Computed values

[DFT-r2SCAN] Hf4Sc4C7 (space group P2/m): mean atomic volume = 14 Å^3/atom